When interstitial Mo in monoclinic HfO2 (P21/c) (charge -3, spin 1/2, about C1 symmetry, nucleus: Mo with 4 O at 2.10 to 2.23 Å and 6 Hf at 2.55 to 2.75 Å, part of the defect and with the most spin) is calculated with PBEsol on HSE06 geometries (remark: not checked against measurements; this charge is never the stable one), the quadrupole coupling eQVzz/h of ⁹⁵Mo is -7.94 MHz.
When Mo_Si in diamond cubic Si (Fd-3m) (charge 0, spin 1, about Td symmetry, nucleus: Mo with 4 Si at 2.44 to 2.45 Å, part of the defect and with the most spin) is calculated with PBEsol on HSE06 geometries (remark: not checked against measurements), the quadrupole coupling eQVzz/h of ⁹⁵Mo is 0.00 MHz.